HSE predicts that SrCaHf3O8 (Cm, #8) (remark: doubtful: it includes the strain energy of another functional's geometry) has an energy of mixing from Ca2Hf3O8 and Sr2Hf3O8 in the C2/m structure of 4.342 meV/atom.